r2SCAN gives a Mn-on-W substitution (Mn_W) (6-fold site) in Al2C4W3Zr3 (P-3m1) (substituted fraction x = 1/12) a unit cell dimension a of 3.148 angstrom, a cell parameter along the c axis of 19.19 angstrom, an average of the 6 shortest interatomic distances from the doping site of 2.156 angstrom and a volume change per atom of -0.125 %.
LDA gives Sc substituting for V in 1T-VS2 (P-3m1) (1 in 9) (remark: doubtful: it includes the strain energy of another functional's geometry) a substitution energy of -1.25 eV.
r²SCAN+D3(BJ)+SOC predicts that a neutral N vacancy (site 8 of 8) in YSc5Ga2N8 (Cm) (48-atom cell) has a calculated maximum bandgap in the neighbourhood of the Fermi energy of 0.679 eV and a calculated energy gap between occupied and unoccupied states of 0.000 eV.
PBEsol gives BaAgAlGaSn (C2) a V/N of 24.2 A^3/atom.
r2SCAN gives the (010) face of B4V3 (Immm) (6.0 Å slab) an electron work function of 4.48 eV.
HISS gives Mn2S6Sn (C2/m) a calculated E_gap of 0.45 eV.
r2SCAN predicts that a neutral Se-on-S antisite (site 2 of 2) in Mg3S2Se (Cc) (72-atom cell) has an avg. 1NN radial relaxation around the defect (+ outward, − inward) of 0.092 angstrom and a maximum host-atom displacement Δr_max of 0.094 angstrom.
vdW-DF-C09 gives Ni substituting for Rh in LiZrRhSn (F-43m) (1 in 8) (remark: doubtful: the moment doesn't fit the electron count, so bands are partly filled on this k-mesh) a total spin moment ms of the cell of 0.629 Bohr magnetons and a maximum local spin moment of 0.085 Bohr magnetons.
HSE03 predicts that an atomically thin sheet of Hf2Se10Sn3 (C2/m) (number of layers: 2) (remark: doubtful) has a CBM depth below vacuum of 6.02 eV.
BEEF-vdW predicts that the (10-10) face of Au7Cu2 (P-62m) (13.3 Å slab) has an electron work function of 5.26 eV.
PBEsol gives Co2Cu3RhSi6Zr3 (F222) a near-Fermi-level density of states (DOS, window half-width ≈ 0.4 eV) of 0.599 states/eV per atom and a mixing energy relative to ZrRhCuSi2 and ZrCoCuSi2 in the I-4m2 structure of 2.660 meV/atom.
MS0 gives the (010) surface of InGa2Al2P5 (Cm) (7.8 Å film) a valence band maximum below the vacuum level of 5.81 eV.